Relaxed structures from a DFT study of the reaction Ta-O-H* + SiH(NMe2)3 → Ta-O-SiH(NMe2)2* + HNMe2 (next cycle's ligand exchange; following O-H* + TaCl5 → O-TaCl4* + HCl and then O-TaCl4* + H2O → O-TaCl3(OH)* + HCl and then O-TaCl3(OH)* + H2O → O-TaCl2(OH)2* + HCl and then O-TaCl2(OH)2* + H2O → O-TaCl(OH)3* + HCl and then O-TaCl(OH)3* + H2O → O-Ta(OH)4* + HCl; the grafted Ta is bonded to one O and one OH of the surface) on α-cristobalite SiO2(101) with 4.9 single silanols per nm²

They can include metastable forms, forms that only their symmetry keeps from distorting, and reference structures, such as a clean host or a free molecule. Many lattices were held, and may come from another functional. Learned potentials proposed many of the starting structures, and made any amorphous part.

A slab (6 C, 38 H, 3 N, 68 O, 33 Si and 1 Ta atoms), relaxed in r2SCAN+rVV10 with the first 40 atoms held:
149
Lattice="12.8567 0 0 -2.0524 12.6918 0 0 0 30" pbc="T T F"
H 7.08 2.814 6
H 3.353 5.987 6
H -0.375 9.16 6
H 8.755 12.333 6
H 1.73 0.184 6.474
H 10.859 3.357 6.474
H 7.132 6.53 6.474
H 3.405 9.703 6.474
O 5.86 1.102 7.332
O 2.133 4.275 7.332
O 11.262 7.448 7.332
O 7.535 10.621 7.332
Si 6.589 2.542 7.355
Si 2.862 5.715 7.355
Si -0.866 8.888 7.355
Si 8.264 12.061 7.355
Si 2.254 0.294 7.843
O 9.266 0.518 7.774
Si 11.383 3.467 7.843
O 5.539 3.691 7.774
Si 7.656 6.64 7.843
O 1.812 6.864 7.774
Si 3.929 9.813 7.843
O 10.942 10.037 7.774
O 0 2.816 7.898
O 9.129 5.989 7.898
O 5.402 9.162 7.898
O 1.675 12.335 7.898
Si 5.232 0.017 8.345
O 2.383 1.84 8.29
Si 1.505 3.19 8.345
O 11.512 5.013 8.29
Si 10.634 6.363 8.345
O 7.785 8.186 8.29
Si 6.907 9.536 8.345
O 4.058 11.358 8.29
O 7.806 2.577 8.414
O 4.078 5.75 8.414
O 0.351 8.923 8.414
O 9.48 12.096 8.414
Si 9.108 1.721 8.855
O 10.409 2.677 8.866
Si 5.378 4.89 8.853
O 6.678 5.85 8.866
Si 1.652 8.063 8.851
O 2.953 9.021 8.867
Si 10.782 11.239 8.855
O -0.773 12.194 8.866
O 5.224 0.676 9.815
O 1.53 3.856 9.809
O 10.658 7.012 9.821
O 6.896 10.179 9.83
O 5.194 4.295 10.344
O 1.466 7.457 10.337
O 8.941 1.154 10.364
O 10.592 10.675 10.359
O 0.099 2.168 11.207
Si 0.855 3.604 11.246
O 9.16 5.378 11.227
Si 4.561 0.463 11.269
Si 9.973 6.779 11.257
O 5.446 8.563 11.306
Si 6.244 9.972 11.289
O 1.739 11.73 11.278
O 3.553 1.674 11.611
O -0.196 4.792 11.567
O 8.971 8.003 11.583
O 5.24 11.19 11.639
Si 9.425 1.4 11.893
Si 5.659 4.524 11.879
Si 1.925 7.689 11.874
Si 11.081 10.881 11.893
O -0.309 10.268 12.141
O 10.892 0.797 12.175
O 7.132 3.919 12.152
O 5.794 6.103 12.2
O 3.394 7.076 12.154
O 2.05 9.26 12.198
O 5.768 0.516 12.344
O 9.53 2.97 12.25
O -1.663 12.445 12.283
Si 12.452 1.156 12.378
O 2.006 3.663 12.373
Si 8.672 4.332 12.373
O 11.124 6.778 12.396
Si 4.939 7.456 12.379
O 7.43 9.994 12.391
Si 1.247 10.649 12.39
Si -0.407 5.906 12.727
Si 8.743 9.117 12.738
Si 5.023 12.36 12.736
Si 3.314 2.789 12.776
O 4.603 3.775 12.844
O 0.865 6.903 12.813
O 10.022 10.101 12.845
O 8.369 0.628 12.856
O -0.125 1.873 13.815
O 8.909 5.021 13.833
O 1.554 11.25 13.846
O 5.163 8.04 13.893
H 0.803 1.864 14.114
O -0.745 5.17 14.142
O 8.379 8.383 14.15
O 2.916 2.117 14.183
H 9.821 4.982 14.159
H 6.084 8.164 14.169
O 4.691 11.656 14.181
H -0.36 4.295 14.284
H 8.749 7.504 14.299
H 3.542 1.488 14.648
H -0.42 7.992 14.802
H 3.951 8.958 14.805
H -0.34 9.749 15.028
H 5.147 11.916 14.995
H -1.217 12.048 15.14
O 3.236 9.454 15.249
H 10.992 8.906 15.301
O 4.539 0.489 15.424
C -0.773 8.829 15.418
H 9.47 11.182 15.42
H 11.415 0.269 15.522
Ta 2.578 11.19 15.513
H 5.111 0.949 16.046
C 9.792 12.058 15.989
N -1.614 12.078 16.074
H 0.542 1.511 16.392
H 2.032 0.581 16.711
O 1.213 10.799 16.707
C 0.943 0.556 16.774
N -0.414 8.642 16.806
O 4.058 11.645 16.752
H -0.713 6.554 16.875
H 9.376 11.975 16.999
H 4.446 10.909 17.237
C -1.014 7.468 17.405
H 10.742 7.523 17.379
Si 0.56 9.668 17.739
H 0.668 0.491 17.833
H 10.686 10.114 18.119
H 1.752 9.019 18.346
H -0.713 7.372 18.452
N -0.312 10.298 19.053
C 11.109 10.476 19.057
H 10.832 11.534 19.166
H 10.65 9.927 19.893
H 1.415 10.6 20.201
C 0.346 10.824 20.23
H 0.23 11.915 20.308
H -0.068 10.377 21.145

A slab (6 C, 38 H, 3 N, 68 O, 33 Si and 1 Ta atoms), relaxed in r2SCAN+rVV10 with the first 40 atoms held:
149
Lattice="12.8567 0 0 -2.0524 12.6918 0 0 0 30" pbc="T T F"
H 7.08 2.814 6
H 3.353 5.987 6
H -0.375 9.16 6
H 8.755 12.333 6
H 1.73 0.184 6.474
H 10.859 3.357 6.474
H 7.132 6.53 6.474
H 3.405 9.703 6.474
O 5.86 1.102 7.332
O 2.133 4.275 7.332
O 11.262 7.448 7.332
O 7.535 10.621 7.332
Si 6.589 2.542 7.355
Si 2.862 5.715 7.355
Si -0.866 8.888 7.355
Si 8.264 12.061 7.355
Si 2.254 0.295 7.843
O 9.267 0.518 7.774
Si 11.383 3.467 7.843
O 5.539 3.691 7.774
Si 7.656 6.64 7.843
O 1.812 6.864 7.774
Si 3.929 9.813 7.843
O 10.941 10.037 7.774
O 0 2.816 7.898
O 9.129 5.989 7.898
O 5.402 9.162 7.898
O 1.675 12.335 7.898
Si 5.232 0.017 8.345
O 2.383 1.84 8.29
Si 1.505 3.19 8.345
O 11.512 5.013 8.29
Si 10.634 6.363 8.345
O 7.785 8.186 8.29
Si 6.907 9.536 8.345
O 4.058 11.358 8.29
O 7.806 2.577 8.414
O 4.078 5.75 8.414
O 0.351 8.923 8.414
O 9.481 12.096 8.414
Si 1.653 8.064 8.85
Si 10.782 11.24 8.85
Si 9.107 1.718 8.854
O 10.406 2.678 8.865
Si 5.378 4.89 8.852
O 6.679 5.849 8.865
O 2.953 9.023 8.867
O -0.774 12.195 8.865
O 5.232 0.687 9.81
O 1.532 3.858 9.809
O 10.63 7.004 9.829
O 6.9 10.193 9.818
O 5.188 4.296 10.343
O 1.48 7.458 10.338
O 10.599 10.663 10.349
O 8.95 1.123 10.353
O 0.08 2.205 11.224
Si 4.58 0.477 11.268
Si 0.863 3.625 11.25
O 9.168 5.406 11.312
Si 9.973 6.809 11.29
O 5.482 8.562 11.299
Si 6.263 9.982 11.281
O 1.756 11.745 11.27
O 3.569 1.684 11.614
O -0.168 4.827 11.575
O 8.986 8.041 11.628
O 5.24 11.188 11.626
Si 9.437 1.382 11.879
Si 5.67 4.52 11.874
Si 1.958 7.704 11.866
Si -1.75 10.901 11.868
O 7.134 3.889 12.127
O 3.426 7.092 12.148
O -0.286 10.275 12.116
O 10.905 0.78 12.176
O 9.544 2.957 12.192
O 5.816 6.098 12.193
O 2.079 9.277 12.182
O -1.623 12.472 12.22
O 5.787 0.522 12.343
Si 12.461 1.158 12.371
O 2.015 3.667 12.378
Si 8.669 4.302 12.394
O 11.162 6.82 12.394
Si 4.976 7.459 12.373
O 7.453 10.029 12.369
Si 1.267 10.66 12.374
Si -0.377 5.945 12.727
Si 5.035 12.352 12.732
Si 3.326 2.796 12.779
O 4.61 3.788 12.849
O 0.9 6.936 12.824
Si 8.768 9.17 12.775
O 10.056 10.154 12.85
O 8.384 0.618 12.852
O -0.115 1.825 13.834
O 1.567 11.246 13.839
O 8.847 4.864 13.907
O 5.205 8.048 13.886
H 0.82 1.83 14.111
H 6.131 8.175 14.146
O 2.932 2.124 14.188
H 9.755 5.048 14.183
O -0.704 5.227 14.157
O 8.424 8.482 14.19
O 4.709 11.626 14.166
H -0.355 4.336 14.287
H 3.562 1.493 14.645
H -1.043 9.718 14.644
H -1.095 7.947 14.75
H 0.464 8.785 14.787
H 3.938 8.994 14.799
H 9.879 12.094 14.938
H 8.924 8.619 15.049
H 5.115 11.908 15
C -0.58 8.846 15.11
O 3.203 9.436 15.262
O 4.573 0.495 15.406
H 8.8 10.766 15.386
Ta 2.558 11.197 15.519
C 9.384 11.597 15.781
H 5.163 0.956 16.01
H 10.535 6.854 16.149
H 8.793 6.578 16.2
H 8.69 12.324 16.229
H 0.924 0.042 16.535
N -0.643 8.97 16.57
C 9.623 7.087 16.702
H 7.274 8.39 16.744
N 9.378 8.537 16.705
H 0.428 10.17 16.72
O 1.202 10.848 16.718
O 4.078 11.641 16.732
N 10.347 11.144 16.767
H -0.225 6.904 16.932
H 1.17 7.997 16.999
C 0.106 7.902 17.245
Si 10.705 9.554 17.228
H 4.449 10.895 17.214
C 8.083 8.833 17.335
C -1.717 12.236 17.316
H 7.924 9.911 17.39
H 9.714 6.679 17.719
H 12.541 0.294 17.787
H -1.015 11.868 18.069
H -0.012 7.991 18.328
H 8.026 8.421 18.352
H 10.921 9.471 18.698

A slab (6 C, 38 H, 3 N, 68 O, 33 Si and 1 Ta atoms), relaxed in r2SCAN+rVV10 with the first 40 atoms held:
149
Lattice="12.8567 0 0 -2.0524 12.6918 0 0 0 30" pbc="T T F"
H 7.08 2.814 6
H 3.353 5.987 6
H -0.375 9.16 6
H 8.755 12.333 6
H 1.73 0.184 6.474
H 10.859 3.357 6.474
H 7.132 6.53 6.474
H 3.405 9.703 6.474
O 5.86 1.102 7.332
O 2.133 4.275 7.332
O 11.262 7.448 7.332
O 7.535 10.621 7.332
Si 6.589 2.542 7.355
Si 2.862 5.715 7.355
Si -0.866 8.888 7.355
Si 8.264 12.061 7.355
Si 2.254 0.295 7.843
O 9.267 0.518 7.774
Si 11.383 3.467 7.843
O 5.539 3.691 7.774
Si 7.656 6.64 7.843
O 1.812 6.864 7.774
Si 3.929 9.813 7.843
O 10.941 10.037 7.774
O 0 2.816 7.898
O 9.129 5.989 7.898
O 5.402 9.162 7.898
O 1.675 12.335 7.898
Si 5.232 0.017 8.345
O 2.383 1.84 8.29
Si 1.505 3.19 8.345
O 11.512 5.013 8.29
Si 10.634 6.363 8.345
O 7.785 8.186 8.29
Si 6.907 9.536 8.345
O 4.058 11.358 8.29
O 7.806 2.577 8.414
O 4.078 5.75 8.414
O 0.351 8.923 8.414
O 9.481 12.096 8.414
Si 1.649 8.064 8.85
Si 10.779 11.239 8.847
Si 9.109 1.721 8.857
O 10.408 2.679 8.863
Si 5.377 4.891 8.854
O 6.68 5.848 8.864
O 2.954 9.017 8.866
O -0.774 12.192 8.866
O 5.227 0.648 9.83
O 1.518 3.857 9.809
O 10.681 7.013 9.818
O 6.924 10.158 9.834
O 1.438 7.466 10.335
O 10.556 10.657 10.336
O 8.954 1.169 10.37
O 5.189 4.316 10.353
O 0.121 2.157 11.232
O 9.181 5.357 11.192
Si 9.98 6.764 11.239
Si 4.592 0.442 11.303
Si 0.867 3.596 11.254
O 5.426 8.568 11.301
Si 6.25 9.965 11.285
O 1.74 11.723 11.32
O 8.958 7.973 11.549
O 3.594 1.669 11.635
O -0.194 4.774 11.592
O 5.288 11.215 11.596
Si 9.428 1.404 11.905
Si 5.653 4.546 11.888
Si 1.911 7.691 11.866
Si 11.068 10.855 11.857
O 7.131 3.945 12.143
O 3.373 7.051 12.109
O -0.328 10.212 12.055
O 10.901 0.807 12.185
O 5.782 6.124 12.227
O 2.043 9.253 12.223
O 9.531 2.977 12.272
O -1.666 12.413 12.255
O 5.791 0.473 12.386
Si 12.467 1.131 12.389
O 2.031 3.67 12.363
Si 8.673 4.338 12.353
O 11.117 6.767 12.394
Si 4.903 7.47 12.374
O 7.419 9.936 12.41
Si 1.204 10.631 12.398
Si -0.408 5.905 12.729
Si 8.748 9.072 12.719
Si 3.33 2.789 12.788
O 0.853 6.911 12.82
O 10.016 10.073 12.819
Si 5.06 12.316 12.768
O 8.375 0.64 12.862
O 4.612 3.787 12.859
O -0.092 1.804 13.844
O 8.904 5.08 13.8
O 5.033 8.076 13.887
O 1.363 11.197 13.882
H 0.847 1.814 14.112
H 9.815 5.034 14.127
H 8.616 7.342 14.123
O 8.493 8.303 14.137
H 5.901 8.42 14.138
O 4.855 11.473 14.128
O 2.907 2.134 14.194
O -0.744 5.2 14.168
H -0.372 4.319 14.31
H 3.519 1.47 14.653
H 0.153 8.603 14.699
H 3.661 8.998 14.844
H -1.287 9.649 14.797
H 11.397 7.891 14.982
H 4.852 11.789 15.059
H 10.098 11.825 15.117
C -0.815 8.747 15.184
O 4.467 0.47 15.358
O 2.928 9.361 15.367
H 9.101 10.411 15.516
Ta 2.314 11.166 15.597
C 9.525 11.334 15.914
H 5.078 0.906 15.959
H 8.701 12.007 16.191
H 8.91 6.666 16.313
N -0.599 8.9 16.647
O 4 11.624 16.611
H 10.626 6.718 16.722
H 7.496 8.609 16.729
H 0.059 9.775 16.737
H 1.228 7.874 16.785
O 1.032 10.888 16.798
H 0.861 0.018 16.866
H -0.204 6.827 16.934
C 9.631 6.989 17.075
H 4.381 10.89 17.103
N 10.367 11.052 17.067
C 0.223 7.793 17.204
N 9.512 8.416 17.301
C 8.14 8.81 17.595
Si 10.788 9.5 17.572
C -1.847 12.241 17.61
H 8.085 9.876 17.823
H 12.305 0.281 17.919
H 9.424 6.409 17.987
H 0.27 7.889 18.289
H 7.742 8.253 18.455
H -1.231 11.985 18.474
H -1.487 9.591 18.933

A slab (6 C, 38 H, 3 N, 68 O, 33 Si and 1 Ta atoms), relaxed in r2SCAN+rVV10 with the first 40 atoms held:
149
Lattice="12.8567 0 0 -2.0524 12.6918 0 0 0 30" pbc="T T F"
H 7.08 2.814 6
H 3.353 5.987 6
H -0.375 9.16 6
H 8.755 12.333 6
H 1.73 0.184 6.474
H 10.859 3.357 6.474
H 7.132 6.53 6.474
H 3.405 9.703 6.474
O 5.86 1.102 7.332
O 2.133 4.275 7.332
O 11.262 7.448 7.332
O 7.535 10.621 7.332
Si 6.589 2.542 7.355
Si 2.862 5.715 7.355
Si -0.866 8.888 7.355
Si 8.264 12.061 7.355
Si 2.254 0.295 7.843
O 9.267 0.518 7.774
Si 11.383 3.467 7.843
O 5.539 3.691 7.774
Si 7.656 6.64 7.843
O 1.812 6.864 7.774
Si 3.929 9.813 7.843
O 10.941 10.037 7.774
O 0 2.816 7.898
O 9.129 5.989 7.898
O 5.402 9.162 7.898
O 1.675 12.335 7.898
Si 5.232 0.017 8.345
O 2.383 1.84 8.29
Si 1.505 3.19 8.345
O 11.512 5.013 8.29
Si 10.634 6.363 8.345
O 7.785 8.186 8.29
Si 6.907 9.536 8.345
O 4.058 11.358 8.29
O 7.806 2.577 8.414
O 4.078 5.75 8.414
O 0.351 8.923 8.414
O 9.481 12.096 8.414
Si 10.779 11.238 8.85
Si 9.109 1.721 8.857
O 10.408 2.68 8.863
Si 5.377 4.891 8.855
O 6.68 5.848 8.864
Si 1.649 8.064 8.851
O 2.954 9.017 8.866
O -0.774 12.192 8.867
O 5.222 0.651 9.829
O 1.518 3.858 9.808
O 10.689 7.013 9.816
O 6.921 10.156 9.835
O 1.438 7.473 10.339
O 10.56 10.661 10.343
O 8.957 1.173 10.373
O 5.187 4.322 10.355
O 0.114 2.17 11.239
O 9.172 5.374 11.194
Si 9.98 6.776 11.234
Si 4.586 0.45 11.302
Si 0.864 3.607 11.253
O 5.422 8.577 11.316
Si 6.249 9.972 11.287
O 1.734 11.732 11.326
O 8.967 7.998 11.526
O 3.591 1.679 11.635
O -0.193 4.791 11.582
O 5.29 11.226 11.592
Si 9.426 1.415 11.909
Si 5.649 4.555 11.891
Si 1.907 7.7 11.872
Si 11.066 10.864 11.867
O 7.127 3.954 12.146
O 3.368 7.058 12.117
O -0.331 10.224 12.077
O 10.897 0.821 12.2
O 5.777 6.133 12.233
O 2.04 9.262 12.231
O 9.527 2.99 12.271
O -1.672 12.425 12.257
O 5.79 0.482 12.38
Si 12.465 1.144 12.397
O 2.027 3.682 12.362
Si 8.668 4.351 12.354
O 11.112 6.778 12.396
Si 4.897 7.477 12.385
O 7.421 9.947 12.411
Si 1.205 10.641 12.409
Si -0.414 5.913 12.726
Si 8.75 9.079 12.711
Si 3.325 2.799 12.788
O 0.845 6.923 12.826
O 10.013 10.086 12.834
Si 5.059 12.328 12.764
O 8.371 0.652 12.865
O 4.608 3.796 12.862
O 8.898 5.097 13.799
O -0.088 1.815 13.852
O 5.022 8.076 13.902
O 1.378 11.212 13.89
H 0.852 1.826 14.117
H 9.811 5.055 14.124
H 8.581 7.308 14.053
O 8.493 8.272 14.107
O 4.849 11.483 14.124
O 2.901 2.144 14.193
O -0.755 5.196 14.157
H 5.89 8.411 14.162
H -0.378 4.317 14.3
H 3.531 1.492 14.646
H 0.17 8.498 14.83
H -1.357 9.425 14.808
H 3.657 9.017 14.884
H 10.237 11.62 14.974
H 4.877 11.807 15.053
O 4.532 0.518 15.304
H 11.492 7.709 15.273
C -0.798 8.642 15.316
O 2.94 9.401 15.415
Ta 2.355 11.223 15.592
H 8.066 10.568 15.702
H 5.137 0.964 15.904
C 10.534 11.611 16.03
H -1.232 11.559 16.084
H 9.027 7.814 16.244
H 10.228 12.569 16.471
O 4.042 11.684 16.607
N -0.567 9.02 16.735
H 0.073 9.898 16.741
N 9.903 10.493 16.727
C 8.451 10.588 16.729
O 1.071 11.013 16.801
H 1.213 7.913 16.913
H 9.622 6.297 16.962
H 4.411 10.958 17.118
C 9.143 7.264 17.179
H 8.117 11.525 17.196
H 8.009 9.755 17.277
H -0.27 7.022 17.377
C 0.248 7.982 17.419
H 8.142 7.053 17.578
Si 10.782 9.435 17.708
N 9.922 8.04 18.13
H 0.406 8.274 18.459
H -1.448 9.953 18.945
H 10.582 6.406 19.301
C 10.082 7.379 19.412
H 9.105 7.199 19.879
H 10.676 7.992 20.092

A slab (6 C, 38 H, 3 N, 68 O, 33 Si and 1 Ta atoms), relaxed in r2SCAN+rVV10 with the first 40 atoms held:
149
Lattice="12.8567 0 0 -2.0524 12.6918 0 0 0 30" pbc="T T F"
H 7.08 2.814 6
H 3.353 5.987 6
H -0.375 9.16 6
H 8.755 12.333 6
H 1.73 0.184 6.474
H 10.859 3.357 6.474
H 7.132 6.53 6.474
H 3.405 9.703 6.474
O 5.86 1.102 7.332
O 2.133 4.275 7.332
O 11.262 7.448 7.332
O 7.535 10.621 7.332
Si 6.589 2.542 7.355
Si 2.862 5.715 7.355
Si -0.866 8.888 7.355
Si 8.264 12.061 7.355
Si 2.254 0.294 7.843
O 9.266 0.518 7.774
Si 11.383 3.467 7.843
O 5.539 3.691 7.774
Si 7.656 6.64 7.843
O 1.812 6.864 7.774
Si 3.929 9.813 7.843
O 10.942 10.037 7.774
O 0 2.816 7.898
O 9.129 5.989 7.898
O 5.402 9.162 7.898
O 1.675 12.335 7.898
Si 5.232 0.017 8.345
O 2.383 1.84 8.29
Si 1.505 3.19 8.345
O 11.512 5.013 8.29
Si 10.634 6.363 8.345
O 7.785 8.186 8.29
Si 6.907 9.536 8.345
O 4.058 11.358 8.29
O 7.806 2.577 8.414
O 4.078 5.75 8.414
O 0.351 8.923 8.414
O 9.48 12.096 8.414
Si 10.785 11.241 8.843
Si 9.108 1.718 8.854
O 10.407 2.678 8.865
Si 5.377 4.89 8.853
O 6.679 5.849 8.866
Si 1.652 8.063 8.852
O 2.954 9.022 8.867
O -0.775 12.2 8.865
O 5.228 0.688 9.809
O 1.534 3.858 9.81
O 10.621 7.005 9.831
O 6.902 10.178 9.829
O 5.185 4.296 10.344
O 1.472 7.464 10.342
O 10.621 10.642 10.331
O 8.953 1.121 10.352
O 0.044 2.252 11.241
Si 4.573 0.486 11.267
Si 0.856 3.654 11.253
O 9.165 5.407 11.317
Si 9.966 6.813 11.293
O 5.447 8.559 11.298
Si 6.247 9.967 11.286
O 1.741 11.76 11.279
O 3.566 1.697 11.61
O -0.148 4.88 11.566
O 8.972 8.039 11.641
O 5.237 11.187 11.624
Si -1.736 10.919 11.845
Si 9.438 1.383 11.877
Si 5.667 4.52 11.875
Si 1.948 7.72 11.87
O 7.13 3.889 12.127
O -0.287 10.279 12.141
O -1.603 12.499 12.142
O 10.904 0.777 12.184
O 9.54 2.957 12.192
O 5.807 6.099 12.196
O 3.405 7.081 12.152
O 2.094 9.295 12.164
O 5.784 0.529 12.337
Si 12.462 1.164 12.363
O 2.008 3.677 12.383
Si 8.665 4.302 12.398
O 11.148 6.838 12.4
Si 4.954 7.451 12.374
O 7.416 9.984 12.401
Si 1.268 10.666 12.382
Si -0.382 5.979 12.733
Si 5.03 12.355 12.724
O 8.383 0.616 12.848
Si 3.319 2.805 12.778
O 0.878 6.988 12.842
Si 8.778 9.186 12.773
O 10.032 10.212 12.806
O 4.606 3.791 12.853
O -0.095 1.773 13.846
O 1.572 11.24 13.849
O 8.832 4.857 13.911
O 5.171 8.036 13.89
H 0.85 1.804 14.085
O 2.924 2.123 14.185
H 9.731 5.061 14.198
O -0.713 5.242 14.15
H 6.085 8.123 14.194
O 4.701 11.638 14.162
H -0.292 4.391 14.318
O 8.588 8.568 14.254
H 8.634 11.847 14.353
H 3.557 1.49 14.636
H 3.964 8.986 14.823
H -0.722 9.161 14.798
H 9.263 8.89 14.911
H -1.734 11.497 14.908
H 5.11 11.927 14.993
H 11.365 7.618 15.208
O 3.246 9.445 15.297
H 7.3 11.165 15.296
C 8.105 11.918 15.305
H 9.7 0.224 15.352
O 4.555 0.494 15.406
Ta 2.574 11.191 15.52
C -1.178 8.587 15.61
H 5.16 0.957 15.994
N 10.513 9.304 16.138
Si 10.556 11.04 16.189
H -0.413 8.41 16.378
N 9.015 11.727 16.419
H 0.958 0.798 16.466
H 9.391 7.616 16.719
O 1.224 10.821 16.716
O 4.096 11.676 16.726
H 0.263 11.14 16.887
C 9.796 8.537 17.156
H 4.498 10.926 17.175
N -1.177 11.609 17.414
C 1.042 0.375 17.47
H 8.959 9.122 17.547
C 8.397 11.964 17.705
H 10.062 0.299 17.768
H 2.036 0.62 17.861
H 7.548 11.285 17.886
H 10.444 8.246 17.995
H 0.284 0.847 18.108
H 9.116 11.824 18.515
H -1.161 9.906 18.644
C -1.066 10.989 18.733
H -0.079 11.205 19.157
H -1.825 11.354 19.439

A slab (19 H, 68 O, 32 Si and 1 Ta atoms), relaxed in r2SCAN+rVV10 with the first 40 atoms held:
120
Lattice="12.8567 0 0 -2.0524 12.6918 0 0 0 30" pbc="T T F"
H 7.08 2.814 6
H 3.353 5.987 6
H -0.375 9.16 6
H 8.755 12.333 6
H 1.73 0.184 6.474
H 10.859 3.357 6.474
H 7.132 6.53 6.474
H 3.405 9.703 6.474
O 5.86 1.102 7.332
O 2.133 4.275 7.332
O 11.262 7.448 7.332
O 7.535 10.621 7.332
Si 6.589 2.542 7.355
Si 2.862 5.715 7.355
Si -0.866 8.888 7.355
Si 8.264 12.061 7.355
Si 2.254 0.294 7.843
O 9.266 0.518 7.774
Si 11.383 3.467 7.843
O 5.539 3.691 7.774
Si 7.656 6.64 7.843
O 1.812 6.864 7.774
Si 3.929 9.813 7.843
O 10.942 10.037 7.774
O 0 2.816 7.898
O 9.129 5.989 7.898
O 5.402 9.162 7.898
O 1.675 12.335 7.898
Si 5.232 0.017 8.345
O 2.383 1.84 8.29
Si 1.505 3.19 8.345
O 11.512 5.013 8.29
Si 10.634 6.363 8.345
O 7.785 8.186 8.29
Si 6.907 9.536 8.345
O 4.058 11.358 8.29
O 7.806 2.577 8.414
O 4.078 5.75 8.414
O 0.351 8.923 8.414
O 9.48 12.096 8.414
Si 9.108 1.72 8.854
O 10.408 2.677 8.866
Si 5.378 4.891 8.851
O 6.678 5.851 8.866
Si 1.652 8.063 8.852
O 2.953 9.022 8.867
Si 10.783 11.238 8.856
O -0.774 12.196 8.866
O 5.222 0.681 9.812
O 1.524 3.855 9.812
O 10.658 7.019 9.818
O 6.896 10.184 9.826
O 5.195 4.297 10.343
O 1.471 7.454 10.337
O 8.939 1.154 10.363
O 10.604 10.662 10.357
O 0.071 2.209 11.238
O 9.15 5.402 11.227
Si 4.551 0.488 11.265
Si 0.847 3.633 11.253
Si 9.964 6.803 11.252
O 5.427 8.589 11.309
Si 6.236 9.993 11.283
O 1.714 11.764 11.286
O 3.554 1.71 11.598
O -0.182 4.842 11.565
O 8.964 8.031 11.567
O 5.236 11.219 11.617
Si 9.42 1.413 11.892
Si 5.658 4.543 11.876
Si 1.922 7.71 11.873
Si 11.08 10.894 11.892
O 10.881 0.806 12.187
O 9.525 2.986 12.231
O 7.128 3.939 12.159
O 5.79 6.125 12.179
O 3.387 7.095 12.174
O 2.057 9.287 12.162
O -0.311 10.285 12.167
O -1.666 12.466 12.237
O 5.756 0.537 12.344
Si 12.442 1.165 12.387
O 2 3.685 12.381
Si 8.671 4.349 12.369
O 11.112 6.81 12.393
Si 4.935 7.474 12.379
O 7.418 10.018 12.387
Si 1.247 10.666 12.39
Si -0.413 5.95 12.728
Si 8.734 9.14 12.729
Si 5.014 12.381 12.722
Si 3.313 2.815 12.771
O 4.598 3.806 12.845
O 0.85 6.957 12.824
O 10.011 10.124 12.842
O 8.355 0.651 12.856
O -0.134 1.835 13.845
O 8.916 5.029 13.833
O 5.18 8.046 13.896
O 1.599 11.239 13.85
H 0.797 1.832 14.129
O -0.763 5.213 14.139
O 8.358 8.394 14.132
O 2.931 2.131 14.178
H 9.831 4.996 14.15
H 6.107 8.174 14.154
O 4.683 11.661 14.161
H -0.34 4.364 14.316
H 8.733 7.517 14.281
H 3.557 1.499 14.629
H 3.988 8.937 14.834
H 5.149 11.907 14.976
O 3.283 9.449 15.278
O 4.547 0.478 15.435
Ta 2.626 11.186 15.502
H 5.145 0.946 16.027
O 4.133 11.678 16.707
O 1.278 10.778 16.75
H 4.531 10.952 17.198
H 0.681 11.415 17.15
